{"compound": "GeSi7", "space_group": "Cmm2", "method": "DFT-r2SCAN", "bulk modulus B [GPa]": 86}